Simulation summary

ZrO2 (polar orthorhombic, No. 29) doped with Mg and Mo on 3.12% and 3.12% of the cation sites respectively, σ = 0, single SQS configuration, Zr30MgMoO64
functional: r2SCAN+rVV10
remark: not checked against measurements
lattice constant a: 5.267 Å
lattice constant b: 5.051 Å
lattice constant c: 5.077 Å

wurtzite GaN [P63mc], Sb on N's site, net spin 2 μB at charge +2 and 1 μB at charge +1
functional: HSE06
remark: the spin is unsure; such barriers missed their lab check, and real ones can be far lower
Marcus capture barrier (electron capture at charge +2): 2.41 eV
Marcus capture barrier (hole capture at charge +1): 0.00 eV

the gas-phase ion-pair formation e⁻ + InHCl2 → InCl2⁺ + H⁻ + e⁻
functional: CCSD(T)//ωB97X-D3(BJ)
remark: not checked against measurements
thermochemical threshold energy at 0 K: 10.28 eV

bare, unpassivated amorphous InGaZnO4, surface O atom (bonded to Zn and 2 Ga; 0.9 Å below the surface's top heavy atom)
functional: r2SCAN on r2SCAN+rVV10 geometries
remark: one small patch, and a learned potential made the glass
Bader charge of O (ground state): -1.25 e
Bader charge of O (with the core hole, counting its charge): -0.75 e

Cl⁻ formation from gas-phase AlClBr2⁻ by neutral loss of AlBr2
functional: ωB97M-V//ωB97X-D3(BJ)
remark: not checked against measurements
dissociation energy at 0 K: 2.73 eV

isolated neutral Mg–Ir atom pair, lowest electronic state found, classical scattering, repulsive part of the potential, vs. center-of-mass energy
functional: scalar-relativistic MP2
remark: not checked against measurements; less sure, as one determinant describes the pair poorly
momentum-transfer cross section (at 100 eV): 3.77 Å²

wurtzite ZnO [P63mc], Cu on Zn's site next to N on O's site, charge 0, spin 1, about C1 symmetry, nucleus: Cu with 1 N at 1.82 Å and 3 O at 1.98 to 2.02 Å, part of the defect and with the most spin
functional: DD-PBE0 on HSE06 geometries
remark: transition-metal guests' couplings missed their lab check; much of the isotropic part may be the PAW potential's error; the orbital term is left out, and may be large
isotropic ⁶³Cu hyperfine coupling a: -93.6 MHz

the reaction SiIN(CH3)2* → N(CH3)2* + SiI* on Si/Ti-terminated C54-TiSi2(131) (axes a < b < c)
functional: harmonic transition-state theory on RPBE//rev-vdW-DF2
remark: the surface itself rearranges; the barrier may be far too high, as the path may not begin at the reactant's lowest pose
log10 of the backward rate constant in s⁻¹ (300 °C, per site at unit coverages): 5.7